Computed values

[transition-state theory on r2SCAN+rVV10 (no better than guessing on published processes)] bare Mo(110) versus β-Si3N4(0001) with 6.0 Si-H and 6.0 NH per nm², initial uptake of MoF6 with no inhibitor, precursor gas at 10 Pa (remark: this method missed its lab check on sticking probabilities; first steps on ideal surfaces, not a film's selectivity; the limits are for a further step that takes 1 s or no time; this approach missed its lab check on selectivity; uptake on H-terminated Si3N4 is rough; uptake on Mo(110) may be too high): lower bound of log₁₀(rA/rB) with A = Mo(110) and B = H-terminated Si3N4 at 400 °C = 0.0, lower bound of log₁₀(rA/rB) with A = Mo(110) and B = H-terminated Si3N4 at 550 °C = 6.4, upper limit of the uptake-rate contrast in decades, Mo(110) over H-terminated Si3N4, at 400 °C = 18.9, upper limit of the uptake-rate contrast in decades, Mo(110) over H-terminated Si3N4, at 550 °C = 18.5